Task: estimate the DD-RSH-CAM result for Ag_Sr (6-fold site) in Sr3SiO5 (P4/ncc) (1 in every 12 substituted).
Answer: theoretical widest gap near the Fermi level 3.260 eV, theoretical gap between filled and empty levels 3.223 eV, net spin moment of the cell 1 μB and largest spin moment on one atom 0.440 μB

Q: What does vdW-DF-cx give for a neutral Mo vacancy (site 2 of 4) in W5Mo7 (P2/m) (24-atom cell)?
A: The density of states within about 0.4 eV of the Fermi level is 0.587 states/eV per atom.

Q: What does HSE give for Al2GaCuIr2Ti3 (Amm2)?
A: The density of states within about 0.4 eV of the Fermi level is 0.347 states/eV per atom.

Task: estimate the vdW-DF-cx result for VTiN2 (P4/mmm).
Answer: density of states within about 0.4 eV of the Fermi level 0.655 states/eV per atom, shear modulus (Hill average) 185.8 GPa, Young's modulus (Hill average) 464.0 GPa, Poisson's ratio (Hill average) 0.249, longitudinal speed of sound in a polycrystal 9.762 km/s and transverse speed of sound in a polycrystal 5.645 km/s

Q: What does GGA-PBEsol give for neutral V_S in ordered NaNbSe1.5S0.5 (P3m1) (32-site supercell, all Δμ = 0 relative to the elemental phases)?
A: The defect formation energy is 4.2 eV.

Q: What does r²SCAN give for Li_Pd in Al3Pd2La (P6/mmm) (1 in every 12 substituted)?
A: The density of states within about 0.4 eV of the Fermi level is 0.435 states/eV per atom.

Task: estimate the HSE result for ordered Cd0.75Zn0.25S0.5Te0.5(11-20) surface (P3m1) (t_film = 8.5 Å).
Answer: electron affinity 3.7 eV

Task: estimate the vdW-DF-C09 result for Re substituting for Ti in TiO2-II (Pbcn) (1 in 8).
Answer: net spin moment of the cell 3 μB and largest spin moment on one atom 1.874 μB

Q: What does optB88-vdW give for neutral V_Pt (next to 6 Te) in ordered PtSe1.2Te0.8 (P-1) (30-atom simulation cell)?
A: The density of states within about 0.4 eV of the Fermi level is 0.356 states/eV per atom.

Task: estimate the GGA-PBEsol result for Y_Hf in HfMnF6 (Fm-3m) (1 in every 4 substituted).
Answer: substitution energy -0.1 eV

Q: What does HSE12 give for Bi2ZnSr6 (P-62m)?
A: The density of states within about 0.2 eV of the Fermi level is 0.414 states/eV per atom.

Q: What does r²SCAN give for Ga3B15P16O2 (P3) (pair in the far arrangement)?
A: The shortest distance between the two O atoms is 6.235 Å.